Pd₅Se₄ [P2₁/c, no. 14] was studied in r2SCAN, where its incompressibility equals 110 GPa. AlSiCN [Pmn2₁, no. 31] (temperature: 900, bands: hse06, carriers: holes, doping: 19) was studied in AMSET without the carriers' screening of phonons (r2SCAN's bands fitted to HSE06's, with spin-orbit coupling), where its p-type carrier mobility at 900 K computed with AMSET equals 11 cm²/Vs, its AMSET hole mobility along the second-best axis at 900 K equals 10 cm²/Vs, its POP share of the total hole scattering rate at 900 K (pure crystal) equals 90 %, its polar optical phonon scattering rate of holes in the pure crystal at 900 K equals 170.2 per ps, its μh (p = 10¹⁹ cm⁻³, 900 K, AMSET) equals 8 cm²/Vs and its AMSET electrical conductivity at 900 K for a hole concentration of 10¹⁹ cm⁻³ equals 14 S/cm. Ni₄Al₃Ge [R-3m, no. 166] was studied in r2SCAN, where its modulus of rigidity (G) equals 68 GPa and its Young's modulus E equals 181 GPa. CsAs3O8 [P-3] was studied in r2SCAN, where its r2SCAN phonon thermal conductivity in the a direction at room temperature from Boltzmann transport theory equals 3.16 W/m·K, its BTE-calculated b-direction phonon thermal conductivity κph at room temperature in r2SCAN equals 3.16 W/m·K, its c-axis phonon thermal conductivity κph at room temperature (Boltzmann transport equation, r²SCAN meta-GGA) equals 1.05 W/m·K, its phonon MFP at 50% of cumulative κL at room temperature from the Boltzmann transport equation with r2SCAN equals 7.3 nm, its isotopically pure average lattice thermal conductivity at room temperature (r2SCAN, BTE) equals 2.46 W/m·K and its four-phonon scattering fraction for heat-carrying modes at room temperature from the Boltzmann transport equation with r2SCAN equals 13.0 %. Within HSE06, Y₂HfO₅ [Pnma, no. 62] is found to have a lattice contribution to the a-axis thermal conductivity at room temperature (HSE06 + BTE) of 6.01 W/m·K, a κL along b at room temperature (BTE, HSE06) of 7.99 W/m·K, a κL along c at room temperature (HSE06, phonon BTE) of 6.96 W/m·K, a Λ50 at room temperature (phonon BTE, HSE06) of 37.5 nm, an average lattice thermal conductivity without isotope scattering at room temperature from the Boltzmann transport equation using HSE06 of 7.03 W/m·K and a Γ_4ph/Γ_total of heat-carrying phonons (HSE06, 300 K) of 4.4 %. Within GW (G0W0@r2SCAN), Na₂MgSi₃O₈ [P2₁, no. 4] is found to have a theoretical energy gap of 8.12 eV. Within r2SCAN, Cs₆RbAs [C2/c, no. 15] is found to have a ΔHf of -0.19 eV/atom. Within r2SCAN, ThRu₃C [Pm-3m, no. 221] is found to have a modulus of rigidity (G) of 112 GPa and a Young's modulus E of 289 GPa. AgPS [Pnma, no. 62] was studied in HSE06, where its theoretical minimum direct energy gap equals 1.05 eV. Within DD-r2SCANH with spin-orbit coupling, LaYO₂(O₂) [Cm, no. 8] is found to have a theoretical energy gap of 6.55 eV. Within DD-r2SCANH with spin-orbit coupling, CsNaAg₂Te₂ [P-3m1, no. 164] is found to have a DD-r²SCANH Eg(min. direct) − Eg(fundamental) of 0.00 eV. Within strained cells' levels (r2SCAN, without spin-orbit coupling), Cd₂Sn₂AsP₃ [C2, no. 5] is found to have an electron deformation potential of 6.1 eV. CaLaMnNbO₆ [P2₁, no. 4] was studied in r2SCAN+U, where its mass per unit volume equals 5.47 g cm⁻³ and its energy above the convex hull of competing phases equals -20 meV atom⁻¹. Within r2SCAN+U, MnAsO₄ [P2₁/c, no. 14] is found to have a mass per unit volume of 4.46 g cm⁻³ and an energy above the convex hull of competing phases of -3 meV atom⁻¹. CuMnO₂ [C2/m, no. 12] (temperature: 300) was studied in Boltzmann equation in the hybrid HSE06 (remark: without scattering by spins), where its average κL at room temperature (HSE06, BTE) equals 24.52 W/m·K, its lowest principal lattice thermal conductivity (LTC) at room temperature from an HSE06 phonon BTE calculation equals 9.59 W/m·K and its max/min LTC anisotropy at room temperature (DFT-HSE06 + BTE) equals 3.39. Within HSE06, BaSiTeO₆ [P312, no. 149] is found to have a V/N of 13.9 Å^3/atom.